Calculated properties

| Compound | Space group | System | Functional | Result |
|---|---|---|---|---|
| Hf3Ti2NbN6 (hafnium titanium niobium nitride) | Amm2 | +1.12% shear, axes [001] and [010] | PET-OMat-S (machine-learned potential) | elastic strain energy 0.603 meV atom⁻¹; τ_shear 1.627 GPa |
| sodium tetrathioantimonate | I-43m | uniaxial [111] strain of +2% | PBEsol | elastic strain energy 0.090 meV atom⁻¹; tension-positive uniaxial stress 0.061 GPa |